Calculated properties

Crystal & Symmetry & System & Theory & Remark & Energy relative to the Pm order with 38% unlike pairs [meV/atom] \\
\hline
Ga3AlN4 & Pm & Pm order with 42% unlike pairs & PW91 & doubtful: it includes the strain energy of another functional's geometry & 0.020 \\